First-principles data

With optB88-vdW//r2SCAN+rVV10, we obtain for the reaction C2H6ClOSi* + H* → C2H7ClOSi at a full inhibitor layer of dichlorodimethylsilane (bound by SiMe2Cl2 + H* → SiC2H6Cl* + HCl; 2.8 per nm²) on non-crystalline SiO$_2$ with 4.1 surface OH groups per square nanometer (1.45 nm² of surface per supercell) (remark: r2SCAN+rVV10 missed its lab check on layers' densities and losses; one patch of a glass that a learned potential made; the slab has a lower form) an activation barrier of 1.81 eV, a reaction energy (to the adsorbed products) of 1.74 eV, a reaction energy (to the separated products) of 2.52 eV and a desorption energy of the gaseous product of 0.78 eV.

Calculations on the reaction H(g) + Cl* → HCl(g) (abstraction by a radical) at a surface Si atom on Cl-terminated Si(001)-(2×1) under −3.0% in-plane strain (slab model with a 2.22 nm² lateral cell) with r2SCAN+rVV10 (remark: this method missed its lab check on barriers) yield an activation barrier (from the adsorbed state) of 0.23 eV, a transition-state energy (relative to the separated reactants) of 0.18 eV, a reverse barrier (from the adsorbed products) of 0.77 eV and an overall barrier (largest rise from any state to a later one, desorption included) of 0.23 eV.